rev-vdW-DF2 gives a sheet of ordered InTe0.5Se0.5 (P-3m1) (1 layer) (remark: doubtful) an ionization energy of 5.51 eV.

rSCAN gives a (11-20)-oriented surface of ordered Al0.5Ga0.5N (P3m1) (4.7 Å film) a theoretical smallest direct gap of 1.928 eV.

r2SCAN predicts that the Sc_Hf defect in Cu2HfP2 (P-3m1) (1 in 6) has a lattice constant a of 3.784 Å, a lattice constant c of 6.139 Å, a mean distance from the doped site to its 6 nearest neighbours of 2.669 Å and a change in volume per atom of 0.174 %.

r2SCAN predicts that a (11-20)-oriented surface of KGdTe2 (R-3m) (8.9 Å film) has an ionization energy of 4.72 eV.

PBEsol gives Sr substituting for La in La4Rh (I41/amd) (1 in 24) a density of states within about 0.4 eV of the Fermi level of 1.260 states/eV per atom.

r2SCAN predicts that P substituting for Si (site 8 of 13) in GeSi13 (Cm) (3.85% P) has a lattice constant a of 16.67 Å, a lattice constant b of 3.877 Å, a lattice constant c of 9.378 Å, a mean distance from the doped site to its 4 nearest neighbours of 2.337 Å and a change in volume per atom of -0.932 %.

AM05 predicts that the Sb_Zn defect in CdZnGeO4 (Imma) (1 in 4) (remark: doubtful: it includes the strain energy of another functional's geometry) has a substitution energy of 2.40 eV.

PBEsol predicts that Ta2VFe (P4/mmm) (remark: without LO-TO splitting) has a top optical phonon of 291 cm-1.